Computed values

At the DD-PBE0 on HSE06 geometries level, a defect pair of an interstitial H atom and an interstitial H atom in corundum (alumina) (charge +1, spin 1/2, about C1 symmetry, nucleus: H with 1 O at 1.06 Å and 1 H at 1.14 Å, part of the defect, 1.14 Å from the atom with the most spin) (remark: this charge is never the stable one) shows an isotropic hyperfine constant a of the ¹H nucleus of 39.9 MHz, an axial component b of the ¹H hyperfine tensor (with A∥ = a + 2b) of 48.2 MHz and a Voronoi spin population of the atom of 0.082 electrons.